First-principles data

GGA-PBEsol predicts that hcp Cd [P63/mmc] (-1.5% biaxial strain in the (0001) plane) (remark: doubtful: the k-mesh, or the interpolation on it, may be too coarse; without LO-TO splitting) has an ω_max(Γ) of 98 cm-1.
SevenNet-0 (machine-learned potential) gives Ca2BiTaO6 [P4/mmm] (remark: without LO-TO splitting) an ω_max(Γ) of 768 cm-1.
GGA-PBE predicts that LuGa3 [Pm-3m] (uniaxial [111] strain of +4.5%, laterally clamped) (remark: without LO-TO splitting) has an ω_max(Γ) of 168 cm-1.
GGA-PBEsol gives NaCl-type SnS (remark: without LO-TO splitting) an ω_max(Γ) of 39 cm-1.
EAM (force field) gives hcp Cu (+2% [11-20] uniaxial strain) (remark: without LO-TO splitting) an ω_max(Γ) of 255 cm-1.
GGA-PBE predicts that GeSn2N4 [I-42d] (at a pressure of 8 GPa) (remark: without LO-TO splitting) has an ω_max(Γ) of 753 cm-1.
SevenNet-l3i5+D3(BJ) (machine-learned potential) predicts that ordered PbZr0.5Ti0.5O3 [Amm2] (remark: without LO-TO splitting) has an ω_max(Γ) of 701 cm-1.
GGA-PBEsol predicts that HfW [Pm-3m] ((110) plane strained biaxially by +0.8%) (remark: without LO-TO splitting) has an ω_max(Γ) of 160 cm-1.
LDA predicts that Ta2NbN3 [R32] (+1.6% biaxial strain in the (10-10) plane, other dimensions held) (remark: without LO-TO splitting) has an ω_max(Γ) of 567 cm-1.
PET-OMat-S (machine-learned potential) predicts that B2 MgAu [Pm-3m] ((111) plane strained biaxially by -1.5%) (remark: without LO-TO splitting) has an ω_max(Γ) of 206 cm-1.
PET-OMat-S (machine-learned potential) gives ordered Cd0.875Zn0.125Se [P3m1] (remark: without LO-TO splitting) an ω_max(Γ) of 206 cm-1.
GGA-PBE gives 1T-PdTe2 (at a pressure of 1.5 GPa) (remark: without LO-TO splitting) an ω_max(Γ) of 179 cm-1.